First-principles data

- Pt(CH3)3Cp adsorbed on Si-terminated PtSi(011) (axes b < a < c): detailed balance with unit sticking on optB88-vdW//rev-vdW-DF2 (remark: the same calculation in rev-vdW-DF2 missed its lab check on binding energies) log10 of the desorption rate constant in s⁻¹ (200 °C) 8.8, log10 of the desorption rate constant in s⁻¹ (300 °C) 10.3, log10 of the desorption rate constant in s⁻¹ (400 °C) 11.3